Simulation summary

reaction Al(CH3CH(CH2)CH3)3Cl* + ZrCl3* → Al(CH3CH(CH2)CH3)2Cl* + Zr(CH3CH(CH2)CH3)Cl3* on Al-terminated D023-ZrAl3(110) by rev-vdW-DF2 → Al-C bond length in the transition state (breaking bond) 2.76 Å, length of the forming C-Zr bond in the transition state 2.42 Å, imaginary frequency of the transition state (magnitude, rigid slab) 45 cm-1, net charge on the adsorbate at the saddle point (Bader partitioning) -1.42 e, ΔE_ZPE‡ for the forward reaction 0.03 eV
AlH(CH3)2(ads) → AlH(CH3)(ads) + CH3(ads) on mixed-terminated (Al/Ru) RuAl(110) by rev-vdW-DF2 (remark: it probably has a faster way to split; the saddle is mainly another motion than the bond's breaking) → Al-C bond length in the transition state (breaking bond) 2.26 Å, imaginary frequency of the transition state (magnitude, rigid slab) 145 cm-1, net charge on the adsorbate at the saddle point (Bader partitioning) 0.44 e, ΔE_ZPE‡ for the forward reaction -0.02 eV